Simulation summary

an unsupported (111) nanosheet comprising 10 cationic layers of m-Hf0.5Zr0.5O2 (P21/c) (Hf and Zr in alternate planes, bare) was studied in one-shot HSE06 on r2SCAN+rVV10 orbitals and geometries (remark: not checked against measurements; the k-mesh can miss a band edge), where its IP (surface with the higher vacuum level) equals 7.92 eV, its ionisation energy on the lower-vacuum-level side equals 7.87 eV, its χ (face with higher E_vac) equals 2.58 eV, its electron affinity χ at the face with the lower vacuum level equals 2.53 eV and its calculated E_gap (counting any surface states) equals 5.34 eV.

a substrate-free HfO2 film with a thickness of 6 cation layers, cut parallel to the (010) plane of the polar Pca21 crystal (polar axis c, with 2 × (O added as a peroxide) on each face per 26 Å² cell) was studied in one-shot HSE06 on r2SCAN+rVV10 orbitals and geometries (remark: not checked against measurements; the k-mesh can miss a band edge), where its IP (surface with the higher vacuum level) equals 8.81 eV, its ionisation energy on the lower-vacuum-level side equals 7.52 eV, its χ (face with higher E_vac) equals 4.39 eV, its electron affinity χ at the face with the lower vacuum level equals 3.09 eV and its calculated E_gap (counting any surface states) equals 4.43 eV.

Within r2SCAN+rVV10, a free-standing (100) film of 6 cation layers cut from polar orthorhombic (Pca21) ZrO2 (polar axis c, at +3% biaxial strain, bare) (remark: not checked against measurements; it may have no barrier to the lower form; only metastable; the k-mesh can miss a band edge) is found to have an IP (surface with the higher vacuum level) of 7.33 eV, an ionisation energy on the lower-vacuum-level side of 7.18 eV, a χ (face with higher E_vac) of 3.42 eV, an electron affinity χ at the face with the lower vacuum level of 3.27 eV and a calculated E_gap (counting any surface states) of 3.91 eV.

an isolated slab of 10 cation layers cleaved from bulk rutile TiO2 (P42/mnm) along the (001) plane (2×2 cell, with 4 NH3 taken up on each face per 84 Å² cell) was studied in r2SCAN+rVV10 (remark: the same calculation in HSE06 missed its lab check; sensitive to the arrangement of H; the k-mesh can miss a band edge), where its bulk-referenced ionization potential (average of the two surfaces) equals 3.98 eV.

Within r2SCAN+rVV10, c-CeO2(110) (fluorite, Fm-3m, free-standing slab, 8 cation layers) (with 1 × (O replaced by 2 F) on each face per 42 Å² cell) (remark: the same calculation in HSE06 missed its lab check; the k-mesh can miss a band edge) is found to have a bulk-referenced ionization potential (average of the two surfaces) of 7.84 eV.

a freestanding (100)-oriented film of rocksalt MgO (Fm-3m, 9 cation layers thick) (bare) was studied in r2SCAN+rVV10 (remark: not checked against measurements; the k-mesh can miss a band edge), where its VBM depth below the mean vacuum level of the two faces equals 5.48 eV, its depth of the conduction band minimum below the vacuum level, averaged over both faces equals 1.20 eV and its calculated E_gap (counting any surface states) equals 4.27 eV.

a free-standing (001) film of 6 cation layers cut from polar orthorhombic (Pca21) Hf0.5Zr0.5O2 (polar axis c, Hf and Zr in alternate planes, 1×2 cell, with 2 × (OH⁻ added on the positive face and H⁺ added on the negative face), doped with 1 Sr for Hf and 1 O vacancy per 53 Å² cell, dopants in the outermost cation layer at the polarization's negative face) was studied in one-shot HSE06 on r2SCAN+rVV10 orbitals and geometries (remark: not checked against measurements; sensitive to the arrangement of H; the k-mesh can miss a band edge), where its ionisation potential at the positive polar surface equals 7.50 eV, its ionisation potential at the negatively polarised face equals 7.29 eV, its EA (positive polar face) equals 2.19 eV, its E_vac − E_CBM at the negative polar face equals 1.99 eV and its calculated E_gap (counting any surface states) equals 5.31 eV.

a substrate-free ZrO2 film with a thickness of 6 cation layers, cut parallel to the (100) plane of the polar Pca21 crystal (polar axis c, 1×2 cell, bare, doped with 1 Sr for Zr and 1 O vacancy per 51 Å² cell, dopants in the second cation layer) was studied in r2SCAN+rVV10 (remark: not checked against measurements; includes a move of the O vacancy to the surface; the k-mesh can miss a band edge), where its ionisation energy at the face closer to the dopants equals 7.38 eV, its ionisation energy of the far face equals 7.58 eV, its electron affinity (EA) at the face closest to the dopants equals 3.36 eV, its electron affinity (E_vac − E_C), far face equals 3.56 eV and its calculated E_gap (counting any surface states) equals 4.02 eV.

a free-standing (101) slab of tetragonal (P42/nmc) HfO2 with 6 cation layers (indexed on a 3.6 × 3.6 × 5.2 Å cell, bare, doped with 1 Nb for Hf and 1 N for O per 45 Å² cell, dopants in the second cation layer) was studied in one-shot HSE06 on r2SCAN+rVV10 orbitals and geometries (remark: not checked against measurements; the doped film is only metastable; the k-mesh can miss a band edge), where its ionisation energy at the face closer to the dopants equals 7.90 eV, its ionisation energy of the far face equals 7.90 eV, its electron affinity (EA) at the face closest to the dopants equals 3.08 eV, its electron affinity (E_vac − E_C), far face equals 3.08 eV and its calculated E_gap (counting any surface states) equals 4.82 eV.

Within one-shot HSE06 on r2SCAN+rVV10 orbitals and geometries, a free-standing (01-11) film of 2 cation layers cut from hexagonal (P-3m1) La2O3 (indexed on a 3.9 × 3.9 × 6.1 Å cell, bare) (remark: this method missed its lab check; the k-mesh can miss a band edge) is found to have a bulk-referenced ionization potential (average of the two surfaces) of 5.93 eV.

Within HSE06 on r2SCAN+rVV10 geometries, a free-standing (100) film of 4 cation layers cut from body-centred tetragonal (P42/mnm) ZnO (indexed on a 5.5 × 5.5 × 3.3 Å cell, bare) (remark: this method missed its lab check; the k-mesh can miss a band edge) is found to have a bulk-referenced ionization potential (average of the two surfaces) of 6.88 eV.

a freestanding (110)-oriented film of rocksalt GaN (Fm-3m, 16 cation layers thick) (bare) was studied in one-shot HSE06 on r2SCAN+rVV10 orbitals and geometries (remark: not checked against measurements; the k-mesh can miss a band edge), where its VBM depth below the mean vacuum level of the two faces equals 6.05 eV, its depth of the conduction band minimum below the vacuum level, averaged over both faces equals 3.89 eV and its calculated E_gap (counting any surface states) equals 2.16 eV.

a free-standing (100) film of 6 cation layers cut from rutile (P42/mnm) GeO2 (bare) was studied in r2SCAN+rVV10 (remark: the same calculation in HSE06 missed its lab check; the k-mesh can miss a band edge), where its bulk-referenced ionization potential (average of the two surfaces) equals 8.64 eV.